Calculated properties

- tetragonal Be1 N4 Si2 Zn1 (I-4, no. 82), point defect Ni_i: r2SCAN, against HSE06's band edges depth of the donor charge transition level from the CBM 1.14 eV, deepest defect energy level (above the VBM or below the CBM, whichever is closer) 2.12 eV
- cubic Cd8 S1 Te7 (F-43m, no. 216): DD-r2SCANH with spin-orbit coupling calculated E_gap 1.3 eV
- SrAl2Se4 (Cccm): an estimate of Ce³⁺'s light (r2SCAN+U ΔSCF and a learned potential's force constants, scaled to measurement) estimated Ce³⁺ 5d→4f emission energy 3.02 eV
- Lu15Cu16WO48 (Cm): r2SCAN+U (remark: the magnetic order is undecided) net spin moment 0.0 μB/atom
- monoclinic As1 Sc5 Te5 (C2/m, no. 12): r2SCAN+rVV10 net spin moment 0.0 μB/atom
- triclinic Bi7 Cr1 O28 Si8 (P1, no. 1): r2SCAN (remark: the magnetic order is undecided) largest atom-resolved magnetic moment 2.40 μ_B, magnetization 0.06 T, energy by which FM order is favored over the best competing order 0.0 meV per magnetic atom
- rhombohedral Co1 I12 Sc6 Tb1 (R-3, no. 148): r2SCAN+rVV10 shear modulus 15 GPa, Young modulus 36 GPa
- monoclinic Cu2 Ge1 Se2 Te2 Zn1 (C2, no. 5): r2SCAN+rVV10 average volume per atom 24 Å³ per atom
- monoclinic Cu16 O32 Rh1 Y7 (C2, no. 5): r2SCAN+U E_f -1.8 eV/atom
- cubic Ca3 In1 Pt2 (Fd-3m, no. 227): r2SCAN largest atom-resolved magnetic moment 0.04 μ_B, magnetization 0.04 T, magnitude of the spin polarisation P at the Fermi energy 6 %
- tetragonal Ca1 Ge1 Mn1 (P4/nmm, no. 129): r2SCAN shear modulus 44 GPa, Young modulus 105 GPa
- SrGeO3 (Pm-3m): HSEsol E_f -2.4 eV/atom
- orthorhombic As1 In3 S2(010) surface (Immm, no. 71): r2SCAN WF 3.9 eV
- rhombohedral Li1 O6 Sr3 Ta1 (R-3c, no. 167): HSE06 net spin moment 0.0 μB/atom
- hexagonal Cu72 In1 Si23 (P-6m2, no. 187), no spin: r2SCAN volumetric mass density 7.87 g/cm3, cohesive energy (E_coh) 4.11 eV/atom, DOS(EF) 0.256 per eV per atom
- Zr8Pd3Ag (P4/mmm): r2SCAN net spin moment 0.0 μB/atom